Calculated properties

When CrGeF6 (P-1) (on the lattice of CuGeF6) is calculated with HSE06 hybrid DFT, the net magnetic moment is 0.5 μB per atom.

We ran SCAN0 on Ge2N2O (Imm2, #44) ((001) biaxial strain, ε = +0.8%) and found that its computed smallest direct gap is 5.359 eV.

When NbAl (Pnma, #62) is calculated with HSE12s, the volume is 17 Å³ per atom.

We ran MACE-MPA-0 (machine-learned potential) on TiMo4AlC2 (P-6m2, #187) and found that its lowest optical phonon at the zone centre (negative if imaginary) is 28.09 cm⁻¹.